[r2SCAN] RuCoNi2Si8 (I4/mmm), neutral Ru-on-Si antisite (site 1 of 2), 24-atom cell: density of states within about 0.4 eV of the Fermi energy = 0.284 states/eV per atom
[HSE06] monoclinic AlTlI₄ (P2₁/c), neutral iodine vacancy defect (site 4 of 4), calculated in a cell of 24 atoms: calculated largest eigenvalue gap in the neighborhood of the Fermi level = 1.599 eV, calculated energy of the lowest unoccupied state relative to the highest occupied state = 1.599 eV, net μ_spin per cell = 1 μ_B, maximum atom-resolved spin moment = 0.236 μ_B
[r2SCAN] rhombohedral Sc₂SbTe (R3̄m), neutral antimony vacancy defect, calculated in a cell of 28 atoms: average nearest-neighbor outward relaxation at the defect site = 0.061 Å, largest host-atom relaxation distance = 0.068 Å
[r2SCAN+SOC] HfTa2NbN4 (P3m1), (11-20) surface, 6.0 Å film: workfunction = 4.03 eV